Computed values

With vdW-DF3-opt1, we obtain for Al2Ga2In3N7 (I-4m2) a mean atomic volume of 12.8 A^3/atom.